Simulation summary

Calculations on gaseous ZnH(NiPr2) (name: (diisopropylamido)hydridozinc) with binary-encounter-Bethe (BEB) theory on G0W0 levels//ωB97X-D3(BJ) (remark: not checked against measurements) yield a total electron-impact ionization cross section at 50 eV of 21.6 Å², a total electron-impact ionization cross section at 70 eV of 23.0 Å², a total electron-impact ionization cross section at 100 eV of 22.6 Å², a total electron-impact ionization cross section at 200 eV of 18.5 Å², a total electron-impact ionization cross section at 500 eV of 11.3 Å² and a total electron-impact ionization cross section at 1000 eV of 6.97 Å².